Q: What does PBEsol (partly with r2SCAN force constants) + T-matrix and Boltzmann transport give for a Ti interstitial defect (Ti_i) in 4H-CSi (4H polytype, charge +2, 2 unpaired electrons, no free-carrier scattering, 1e20 defects/cm³) (remark: the same calculation in r2SCAN missed its lab check on dopants that give free carriers; the defect's scattering is probably a little low; leaves out scattering by the defect's spin or reorientation; from a small supercell, whose images affect the defect strongly; the force constants are rough)?
A: The mean defect-induced phonon scattering rate at 2 THz is 0.35 ns⁻¹, the mean defect-induced phonon scattering rate at 3 THz is 2.0 ns⁻¹, the mean defect-induced phonon scattering rate at 4 THz is 7.7 ns⁻¹, the mean defect-induced phonon scattering rate at 6 THz is 150 ns⁻¹, the mean defect-induced phonon scattering rate at 8 THz is 130 ns⁻¹ and the mean defect-induced phonon scattering rate at 12 THz is 170 ns⁻¹.